At the a photovoltaic cell's simulation (drift-diffusion, with HSE06's gap and AMSET on r2SCAN's bands) level, BaHfN2 in P4/nmm (light: 520, lifetime: 1, gap: HSE06, bands: semilocal) shows a cell efficiency under the laser at 520 nm of 59.9 %, an open-circuit voltage under the laser at 520 nm of 1.73 V, a short-circuit current per watt under the laser at 520 nm of 400 mA/W and a fill factor under the laser at 520 nm of 86 %.
According to a photovoltaic cell's simulation (drift-diffusion, with HSE06's gap and AMSET on r2SCAN's bands), tetragonal Al₂As₂GaLiSe₂ in P-4m2 (light: 520, lifetime: 1, gap: HSE06, bands: semilocal) has a cell efficiency under the laser at 520 nm of 54.6 %, an open-circuit voltage under the laser at 520 nm of 1.79 V, a short-circuit current per watt under the laser at 520 nm of 394 mA/W and a fill factor under the laser at 520 nm of 77 %.
At the a photovoltaic cell's simulation (drift-diffusion, with HSE06's gap and AMSET on r2SCAN's bands) level, orthorhombic Ga₂N₄SnZn in Pna2₁ shows a cell efficiency under the laser at 520 nm of 59.0 %, a fill factor under the laser at 520 nm of 88 %, a short-circuit current per watt under the laser at 520 nm of 412 mA/W and an open-circuit voltage under the laser at 520 nm of 1.63 V.
According to a photovoltaic cell's simulation (drift-diffusion, with HSE06's gap and AMSET on r2SCAN's bands), tetragonal AgAs₂Ga₃Se₂ in P-4m2 has a cell efficiency under the laser at 520 nm of 16.8 %, a fill factor under the laser at 520 nm of 75 %, a short-circuit current per watt under the laser at 520 nm of 395 mA/W and an open-circuit voltage under the laser at 520 nm of 0.56 V.
At the a photovoltaic cell's simulation (drift-diffusion from r2SCAN and HSE06, with an input set by hand) level, defect chalcopyrite Ga₂Se₄Zn in I-4 (light: 520, lifetime: 1, gap: HSE06, bands: semilocal, shift: -0.19) (remark: with an input set by hand) shows a cell efficiency under the laser at 520 nm of 59.1 %, an open-circuit voltage under the laser at 520 nm of 1.71 V, a short-circuit current per watt under the laser at 520 nm of 414 mA/W and a fill factor under the laser at 520 nm of 84 %.
According to a photovoltaic cell's simulation (drift-diffusion, with HSE06's gap and AMSET on r2SCAN's bands), monoclinic Bi₂Mg₁₀Te₇ in C2 (light: 520, lifetime: 1, gap: HSE06, bands: semilocal) has a cell efficiency under the laser at 520 nm of 44.6 %, an open-circuit voltage under the laser at 520 nm of 1.46 V, a short-circuit current per watt under the laser at 520 nm of 384 mA/W and a fill factor under the laser at 520 nm of 79 %.
At the a photovoltaic cell's simulation (drift-diffusion, with HSE06's gap and AMSET on r2SCAN's bands) level, hexagonal TeZn in P6₄22 shows a cell efficiency under the laser at 520 nm of 29.1 %, a fill factor under the laser at 520 nm of 82 %, a short-circuit current per watt under the laser at 520 nm of 383 mA/W and an open-circuit voltage under the laser at 520 nm of 0.93 V.
According to a photovoltaic cell's simulation (drift-diffusion, with HSE06's gap and AMSET on r2SCAN's bands), tetragonal Cu₂MgSe₄Si in I-4 (light: 520, lifetime: 1, gap: HSE06, bands: semilocal) has a cell efficiency under the laser at 520 nm of 56.3 %, an open-circuit voltage under the laser at 520 nm of 1.63 V, a short-circuit current per watt under the laser at 520 nm of 414 mA/W and a fill factor under the laser at 520 nm of 83 %.